DFT results

When Ru3TiAl2 (space group P-3m1) is calculated with MS2 (remark: doubtful: it includes the strain energy of another functional's geometry), the energy of mixing from RuAl and RuTi in the Pm-3m structure is -53.83 meV/atom.